Compound, Space group, Functional, Mean bond length at the Li site for 4-fold coordination [angstrom]
K2Na3LiNi2O4, "C222, orthorhombic", PBEsol, 2.166